Within r²SCAN, monoclinic Ag3PdF7 (Cm, No. 8) is found to have a bulk modulus B0 of 51 GPa.
tetragonal Zr2TiGe2 (P4/mbm, No. 127) was studied in r²SCAN, where its net spin moment equals 0.00 μ_B/atom.